Calculated properties

- Si(100)-(2×1) passivated with one H per dimer atom (two per dimer), etch step (*Si)SiF3 + HCl(g) → *SiH + SiClF3(g) (HCl breaking the last Si-Si back bond; once the site has reacted with 2 HF), cell area 1.18 nm²: ωB97M-V//r2SCAN+rVV10 (remark: not checked against measurements; a better way to the gas may need less; other bonds change too; the product probably lies well above its usual form) E_des(product) 0.39 eV
- orthorhombic Hf0.5Zr0.5O2(100)/amorphous SiO2 stack, O vacancy (charge 0; 2.1 Å into the amorphous SiO2 from the interface; nearest its centre are Si at 1.3 Å, Si at 1.4 Å and O at 2.1 Å) in a stack: PBEsol on HSE06 geometries (remark: atoms' shifts narrowly missed their lab check; one small model of the interface; the alloy is an ordered stand-in) initial-state Hf 4f core-electron binding energy shift (ΔCEBE) induced by the defect on one atom lying 4.2 Å from its centre, the lower in value of 2 classes at that radius 0.03 eV, initial-state Hf 4f core-level shift (CLS) in binding energy due to the defect for a single atom at 4.2 Å from its centre (higher in value of 2 inequivalent sites there) 0.10 eV, mean initial-state O 1s core-level shift (CLS) in binding energy due to the defect for 2 atoms at 4.3 Å from its centre -0.01 eV